We ran r²SCAN+rVV10 on non-polar orthorhombic (Pbcn) HfO2 with Al on 12.5% of the cation sites, Si on 6.25% of the cation sites and compensating vacancies on 3.12% of the O sites (stress-free, one quasi-random Hf26Al4Si2O62 cell) and found that its effective coordination number of Al is 5.2, its mean bond length of Al is 1.905 Å, its effective coordination number of Hf is 5.7, its mean bond length of Hf is 2.075 Å, its effective coordination number of Si is 4.4 and its mean bond length of Si is 1.690 Å.